KInO2 (R-3m), neutral Li interstitial (Li_i), periodic cell with 28 atoms / LAK / calculated largest energy gap near the Fermi level 3.085 eV / calculated electronic gap between occupied and empty levels 0.000 eV
Ag2SiS3 (Cc), Pt dopant on an Ag site (Pt_Ag) (site 1 of 2), sublattice concentration 1/12 / HSE (remark: doubtful) / calculated largest energy gap near the Fermi level 1.288 eV
CdHg2SeTe2 (Imm2), neutral vacancy on the Te sublattice (V_Te) (next to 2 Cd and 2 Hg), periodic cell with 30 atoms / r²SCANh / calculated largest energy gap near the Fermi level 0.990 eV / calculated electronic gap between occupied and empty levels 0.990 eV
ordered MnSi0.75Ge0.25 (R3) / PBEsol+DMFT / maximum PM-phase persistent d-shell moment 0.776 μB / maximum equal-time d-shell moment 2.015 μB / quasiparticle mass renormalisation 1.900